rev-vdW-DF2 predicts that the band of the Si-O stretch of OH bonded to Si (one mode per cell) at the reacting site after the step O-H* + InMe3 → O-InMe2* + CH4 on (101)-oriented alpha-cristobalite SiO2 with 4.9 Q3 Si-OH surface sites per nm² (in-plane cell area of 1.6 nm²) (remark: the product may have lower forms) has a mean length of the stretching bonds of 1.642 Å.